| formula | symmetry | system | theory | defect formation energy [eV] |
|---|---|---|---|---|
| TaPt3Se8 | P-3m1 | neutral Se vacancy defect (site 4 of 4), 36-atom supercell, referenced to the pure elements | r²SCAN+rVV10 | 1.88 |